{"formula": "diamond-cubic germanium", "case": "point defect Pt_Ge", "xc": "HSE06", "shortest Pt–Ge bond length, q = 0 [Å]": 2.37, "displacement of Pt from the lattice site in charge state 0 [Å]": 0.20, "shortest Pt–Ge bond length, q = -1 [Å]": 2.37, "displacement of Pt from the lattice site in charge state -1 [Å]": 0.16, "shortest Pt–Ge bond length, q = -2 [Å]": 2.36, "displacement of Pt from the lattice site in charge state -2 [Å]": 0.07}